Calculated properties

Calculations on ZrAu2Te3 [C2/m] with r2SCAN+rVV10 yield an effective electron mass in the b direction of 0.32 m0, an electron effective mass along a direction 18° from [101] of 1.1 m0 and an electron effective mass at 32° from the c axis of 4.3 m0.